Simulation summary

crystal	space group	functional	result
monoclinic Ag₂Cr₃NbS₈	C2	DFT (r2SCAN)	elastic constant C46 9.4 GPa
triclinic C₁₄H₁₄Cl₄O	P1̄	r2SCAN+rVV10	ΔH_f -0.18 eV per atom